[r2SCAN] Si-doped Σ7 (321)[-111] symmetric tilt grain boundary of fcc Rh, substitutional at Rh site, 1.23 solute atoms/nm²: d_min(Si-Rh) = 2.36 Å, Bader-analysis charge state of the silicon solute (negative = electrons gained) = 0.94 e, change in grain boundary normal expansion with respect to the clean boundary = -0.04 Å